Computed values

CaGaOP (P3m1) was studied in GGA-PBEsol, where its lowest q = 0 optical phonon frequency ν_opt (minus sign if imaginary) equals 124.6 cm-1, its lattice thermal conductivity at room temperature, averaged over x, y and z equals 11.29 W/mK, its κ_L perpendicular to c at room temperature equals 12.05 W/mK, its κ_ph ∥ c at room temperature equals 9.789 W/mK and its orientation-averaged phonon thermal conductivity at room temperature for isotopically pure material equals 11.48 W/mK.
FeN (I4/mmm) was studied in GGA-PBEsol, where its ρ_calc equals 7.222 g/cm3, its mean nearest-neighbor separation equals 1.999 Å, its lattice constant a equals 2.835 Å, its c-axis lattice parameter equals 3.998 Å and its mean distance between the iron site and the 6 closest atoms equals 2.003 Å.
Within GGA-PBEsol, Mg3CdAs8 (C222) is found to have a speed of sound (longitudinal, polycrystalline) of 3.774 km/s, a transverse sound velocity v_t of the polycrystalline aggregate of 1.927 km/s and a Debye temperature derived from elastic moduli of 223.0 K.
Within GGA-PBEsol, MgPb4Se5 (Immm) is found to have a modulus of rigidity (Hill average) of 28.52 GPa, a Young's modulus (Voigt–Reuss–Hill average) of 72.86 GPa, a max. Γ phonon freq. (computed cell) of 210.0 cm-1, a ν_VRH of 0.277, a speed of sound (longitudinal, polycrystalline) of 3.467 km/s and a transverse sound velocity v_t of the polycrystalline aggregate of 1.925 km/s.
Cl6HgKNaPb (R3) was studied in PET-MAD-S 1.6 (machine-learned potential), where its volume equals 29 Å³ per atom.
Within r2SCAN+SOC, Ca3Al2O6 (I4/mmm) (at 6 GPa) is found to have a theoretical band gap E_g of 3.3 eV.
BaCu2Ga2 (I4/mmm) was studied in vdW-DF2, where its volume equals 24 Å³ per atom.
K2HfH6 (P-62m) (+1.5% biaxial strain in the (0001) plane, other dimensions held) was studied in PET-MAD-S 1.6 (machine-learned potential), where its energy difference ΔE with respect to the unstrained lattice equals 1.626 meV per atom and its half-trace of the in-plane stress tensor (compression negative) equals 1.363 GPa.